DFT results

crystal, symmetry, theory, result
ordered HfNiSi1.25Ge0.75, Cm, GGA-PBEsol, avg. distance from Si to its 3 NNs 2.283 Å; avg. distance from Ge to its 3 NNs 2.314 Å
Y2OsNiSi3Ge, Pm, r²SCAN, avg. distance from Si to its 3 NNs 2.378 Å
ordered YAuSi0.25Ge0.75, Cm, r²SCAN, avg. distance from Si to its 3 NNs 2.522 Å; avg. distance from Ge to its 3 NNs 2.597 Å
ordered SrNiSn1.75Si0.25, Cm, GGA-PBEsol, avg. distance from Si to its 3 NNs 2.521 Å; avg. distance from Sn to its 3 NNs 2.634 Å